First-principles data

- InScAl2O6 (space group R3): DFT (r2SCAN) (remark: doubtful: it includes the strain energy of another functional's geometry) energy of mixing from InSc3O6 and InAl3O6 in the R3 structure 5.098 meV/atom